Computed values

DFT (r2SCAN) gives tetragonal CaAgF4 (space group No. 140) a computed E_g of 1.41 eV.
hybrid DFT (HSE06) predicts that monoclinic BiCdTe2Br (space group No. 12) has a computed E_g of 1.48 eV.
r²SCAN+U+rVV10 predicts that MnIn2Cl4 (space group I4/mmm) has a max. atomic moment of 4.42 Bohr magnetons, a saturation magnetization of 0.00 T and a min(E_non-FM) − E_FM of -36.2 meV per magnetic atom.
r²SCAN+U gives Sr2FeAuO6 (space group C2/m) a max. atomic moment of 3.82 Bohr magnetons, a saturation magnetization of 0.00 T and a min(E_non-FM) − E_FM of -121.8 meV per magnetic atom.
r²SCAN+rVV10 gives RbNa3Pd2C4 (space group P3m1) a ρ_calc of 3.38 g/cm^3, a ΔE vs. competing phases of 129 meV/atom and an atomization energy per atom of 4.33 eV/atom.
hybrid DFT (HSE06) gives TlAuCl4 (space group C2/c) a computed E_g of 2.46 eV.
PBEsol+DMFT at 600 K with J = 1 eV gives calcite-type CrBO3 (j: 1.0, double counting: following, kelvin: 600) a spectral weight on magnetic ions normalised to the total at the poorer edge of the DMFT energy gap, assigned 0 if there is no gap or a broad band sets it of 74 %.
DFT (r2SCAN) predicts that CuCoF6 (space group R-3) has a ρ_calc of 4.64 g/cm^3, a ΔE vs. competing phases of -16 meV/atom and an atomization energy per atom of 3.65 eV/atom.
DFT (r2SCAN) predicts that tetragonal Sr4Cu2Ti2O11 (space group No. 139) has a magnetic moment of 0.00 Bohr magnetons per atom.
DFT (r2SCAN) predicts that K2MgSnO4 (space group P2/m) has a volume per atom of 13.4 Å3/atom.
DFT (r2SCAN) predicts that orthorhombic SrEuNb2O6 (space group No. 44) has a ρ_calc of 6.65 g/cm^3, a ΔE vs. competing phases of 12 meV/atom, an atomization energy per atom of 6.46 eV/atom and a D(E_F) of 0.29 per eV per atom.
DFT (r2SCAN) predicts that UFe4P12 (space group Im-3) has a bulk modulus of 171 GPa.
DFT (r2SCAN) gives KVF6 (space group P-31c) a ρ_calc of 2.63 g/cm^3, a ΔE vs. competing phases of 22 meV/atom and an atomization energy per atom of 4.42 eV/atom.
DFT (r2SCAN) predicts that tetragonal Lu3Pt5Al6 (space group No. 139) has a formation enthalpy of -1.06 eV/atom.
r²SCAN+U gives hexagonal Fe4B6O13 (space group No. 186) (remark: the magnetic order is undecided) a magnetic moment of 0.35 Bohr magnetons per atom.
a study of an altermagnet's splitting in HSE06 (with r²SCAN's k-mesh correction) predicts that LiAgMnTe2 (space group Fdd2) (remark: from a coarse k-mesh) has an average altermagnetic splitting ⟨ΔE⟩ from HSE06 of 0.052 eV.
DD-r²SCANH with spin-orbit coupling predicts that Li2Mg2GeO5 (space group P21) has a computed E_g of 7.45 eV.
DFT (r2SCAN) predicts that orthorhombic MnFeP2 (space group No. 26) has a volume per atom of 11.8 Å3/atom.
r²SCAN+rVV10 predicts that orthorhombic Na2GdBiTe4 (space group No. 66) has a formation enthalpy of -1.07 eV/atom.
r²SCAN+D4 gives monoclinic USb2O6 (space group No. 12) an energy cost of exfoliation per unit area (ΔE_exf) of 32.3 meV/Å².
DFT (PBE) gives orthorhombic Sc3ReC4 (space group No. 71) a computed E_g of 0.00 eV.
hybrid DFT (HSE06) predicts that monoclinic Y(OH)S (space group No. 11) has a computed direct band gap of 4.16 eV.
r²SCAN linear response, Monte Carlo gives rhombohedral NiPtO2 (space group No. 166) (transition: Curie) a T_C from linear-response J_ij of 396 K.
DFT (PBE) predicts that hexagonal FeCoSn (space group No. 194) has a ρ_calc of 8.97 g/cm^3, a ΔE vs. competing phases of 184 meV/atom, an atomization energy per atom of 4.24 eV/atom and a D(E_F) of 1.12 per eV per atom.